DFT results

Pt₂Pd₃ (001) (Immm), 7.0 Å thick film by MACE-MPA-0 (machine-learned potential) → surface energy γ 1.7 J m⁻²
PbHgS₂ (112̄0) (R3m), 4.1 Å thick film by LAK (remark: doubtful: it includes the strain energy of another functional's geometry) → surface energy γ 0.1 J m⁻²
CaZn₂As₂ (101̄1) (P3̄m1), 12.9 Å thick film by PW91 (remark: doubtful: it includes the strain energy of another functional's geometry) → surface energy γ 0.8 J m⁻²
CaAgZn (001) (C2/m), 10.6 Å thick film by DFT-PBEsol → surface energy γ 0.7 J m⁻²
chalcopyrite lithium indium telluride (110) (I4̄2d), 4.6 Å thick film by MACE-MPA-0+D3(BJ) (machine-learned potential) → surface energy γ 0.3 J m⁻²
YSc₃InN₅ (010) (Imm2), 9.2 Å thick film by DFT-PBEsol → surface energy γ 1.1 J m⁻²
zinc-blende gallium arsenide (110) (F4̄3m), 6.1 Å thick film by DFT-PBE → surface energy γ 0.6 J m⁻² [experimental value: surface energy = 0.76 J/m² ((110) face, fracture surface energy)]
MoAl₅ (101̄0) (P6₃22), 8.5 Å thick film by PET-OMat-S (machine-learned potential) → surface energy γ 1.9 J m⁻²
CuGaPCl (112̄0) (R3m), 5.8 Å thick film by DFT-PBE → surface energy γ 0.4 J m⁻²
Ga₂NAs (112̄0) (P3m1), 5.4 Å thick film by MACE-MPA-0 (machine-learned potential) → surface energy γ 0.4 J m⁻²
ScNi2Si2 (I4/mmm), (100) surface, 7.6 Å film by DFT-PBEsol (remark: doubtful: it includes the strain energy of another functional's geometry) → surface energy γ 2.1 J m⁻²
AgAl (112̄0) (R3̄m), 5.8 Å thick film by PET-MAD-S 1.6 (machine-learned potential) → surface energy γ 1.0 J m⁻²
Na₃AsSe₄ (100) (P4̄2₁c), 18.6 Å thick film by DFT-PBE → surface energy γ 0.2 J m⁻²
CdHgSSe (112̄0) (R3m), 6.5 Å thick film by PET-OMAD-S (machine-learned potential) → surface energy γ 0.3 J m⁻²
L11 NiCu (101̄0), 5.0 Å thick film by DFT-PBEsol → surface energy γ 2.3 J m⁻²
C₂Si (112̄0) (P3m1), 8.8 Å thick film by PET-MAD-S 1.6 (machine-learned potential) → surface energy γ 2.3 J m⁻²
AgSe (110) (F4̄3m), 6.3 Å thick film by revPBE+D3(BJ) (remark: doubtful: it includes the strain energy of another functional's geometry) → surface energy γ 0.6 J m⁻²
CoNiCuAl₃ (010) (Amm2), 4.1 Å thick film by EAM (force field) → surface energy γ 1.2 J m⁻²
Zr₂Au (100) (I4/mmm), 6.6 Å thick film by r²SCAN+rVV10 (remark: doubtful: it includes the strain energy of another functional's geometry) → surface energy γ 2.0 J m⁻²
phi-AgIn2 (I4/mcm), (101) surface, 11.2 Å film by PET-MAD-S 1.6 (machine-learned potential) → surface energy γ 0.6 J m⁻²
AgTlTe (010) (Pnma), 4.8 Å thick film by DFT-r2SCAN → surface energy γ 0.3 J m⁻²
In₃Al₂PAs₄ (112̄0) (R3m), 8.4 Å thick film by SevenNet-0 (machine-learned potential) → surface energy γ 0.4 J m⁻²
MgZn₂Te₃ (112̄0) (P3m1), 8.7 Å thick film by DFT-r2SCAN → surface energy γ 0.3 J m⁻²
SrCaSn (010) (Pnma), 10.3 Å thick film by MACE-MPA-0 (machine-learned potential) → surface energy γ 0.6 J m⁻²
Pd₃Fe (100) (Pmmn), 4.4 Å thick film by DFT-PBE → surface energy γ 1.4 J m⁻²
zinc-blende AlAs (F-43m), (110) surface, 18.1 Å film by RPBE (remark: doubtful: it includes the strain energy of another functional's geometry) → surface energy γ 0.6 J m⁻²
MoAlB MAB phase (001), 4.6 Å thick film by DFT-PBEsol → surface energy γ 3.0 J m⁻²
D022 tantalum trialuminide (100) (I4/mmm), 7.7 Å thick film by DFT-PBE → surface energy γ 2.0 J m⁻²
Rh₃Si₂ (0001) (P3̄m1), 5.0 Å thick film by WC (remark: doubtful: it includes the strain energy of another functional's geometry) → surface energy γ 1.9 J m⁻²
Fe₃Ni₂ (110) (C2/m), 11.2 Å thick film by MACE-MPA-0 (machine-learned potential) → surface energy γ 2.4 J m⁻²
IrNiSi2 (Pmm2), (110) surface, 8.9 Å film by DFT-PBE (remark: doubtful: it includes the strain energy of another functional's geometry) → surface energy γ 1.0 J m⁻²
rock-salt hafnium nitride (001), 9.1 Å thick film by DFT-PBEsol (remark: doubtful: it includes the strain energy of another functional's geometry) → surface energy γ 1.9 J m⁻²